[GGA-PBEsol] ZrNbFe2P2 in Pmn21: electronic density of states near the Fermi level (within about 0.4 eV) = 0.646 states/eV per atom, G_Hill = 141.1 GPa, modulus of elasticity (Hill average) = 354.7 GPa, ω_max(Γ) of the simulation cell = 441.5 cm⁻¹, ΔH_mix relative to ZrFeP (Pnma) and NbFeP (Pnma) = 5.888 meV per atom, ν (Hill average) = 0.257
[GGA-PBEsol] InPd2SnBi in C2/m: θ_D from elastic constants = 191.6 K
[HISS] LaRuFeP2 (100) surface in I-4m2, t_film = 5.9 Å: calculated band gap E_g = 0.0 eV
[rev-vdW-DF2] SnReS3Se in C2/m: electronic density of states near the Fermi level (within about 0.4 eV) = 0.306 states/eV per atom
[GGA-PBEsol] Cs2CuAgO2 in Fmmm: volume per atom = 25 A^3/atom
[LDA] BiSbSe2Te in R3m (remark: doubtful: it includes the strain energy of another functional's geometry): formation enthalpy = -0.2 eV/atom
[r²SCAN] Zn2Cu3NiSe8 in Imm2: density = 6.124 g/cc, average nearest-neighbor distance = 2.363 Å, lattice parameter a = 7.266 Å, unit-cell parameter b = 7.345 Å, cell length c = 10.28 Å, average nearest-neighbor distance around Zn (CN = 4) = 2.554 Å
[HSE] K4AgCl5 (100) surface in I4, t_film = 9.5 Å: IP = 6.1 eV
[LDA] AuIn8Bi2, (100) slab, thickness: approx. 8 Å, indexing: ordered cell, substitution: Ag for outermost In (remark: doubtful): electronic density of states near the Fermi level (within about 0.2 eV) = 0.475 states/eV per atom
[PBEsol+DMFT] L10 NiFe in P4/mmm: largest local d moment surviving at long times in the paramagnet = 2.094 μB, maximum short-time (τ = 0) d-shell moment = 2.509 μB
[GAM] HfRhSi in Pnma, neutral Va_{Rh} defect, calculated in a cell of 24 atoms: electronic density of states near the Fermi level (within about 0.4 eV) = 0.656 states/eV per atom
[GGA-PBEsol] ordered Ge0.5Si0.5O2 in P-421m, neutral Va_{Si} defect, 24-atom supercell, elemental reference states: E_f = 14.4 eV
[vdW-DF3-opt1] InSeO3F in P-1, (001) surface, 19.6 Å film: calculated band gap E_g = 3.0 eV
[MACE-MPA-0+D3(BJ) (machine-learned potential)] ZrSnS4 in P21/m, freestanding sheet, layer count 1: cleaving energy = 0.4 J/m²
[LDA] Na3BS3 in C2/c, Cl_{S} defect (site 2 of 2), site fraction 1/12: total magnetic moment per cell = 1 μB, highest spin moment of any atom = 0.645 μB
[GGA-PBEsol] CoCuPt2NiAl5 in Amm2: bulk modulus B_0 = 175 GPa
[r²SCAN] Ag2Al (001) surface in C2/c, t_film = 6.9 Å: calculated band gap E_g = 0.0 eV
[GGA-PBEsol] Ta2Pt4Ni3, (001) slab, roughly 8 angstroms thick, using the ordered phase's crystallographic axes: electronic density of states near the Fermi level (within about 0.2 eV) = 0.985 states/eV per atom
[BEEF-vdW] CoNi2 (001) surface in I41/amd, t_film = 10.3 Å: E_vac − E_F = 4.9 eV
[GGA-PBEsol] Cu2ZnIn2Se2S3 in Cm: formation enthalpy = -0.5 eV/atom
[GGA-PBEsol] ordered Cd0.25Hg0.75Se in I-42m, Cl_{Se} defect, site fraction 1/16 (remark: doubtful: it includes the strain energy of another functional's geometry): energy of substitution = -0.3 eV
[r²SCAN] Sr2PtI in P21/m, neutral Va_{I} defect, calculated in a cell of 32 atoms: average outward breathing displacement of the defect's nearest neighbours = 0.003 Å, greatest distance moved by any host atom = 0.080 Å
[r²SCAN] CoIn2, (101) slab, ≈8 Å thick, Co → Ir substitution at the outermost Co sites: electron spin polarization in an energy window around E_F = -17.81 %, highest spin moment of any atom = 1.003 μB
[r²SCAN] B20 NiSi in P213, V substituting for Si, 1 in 16: energy of substitution = -0.3 eV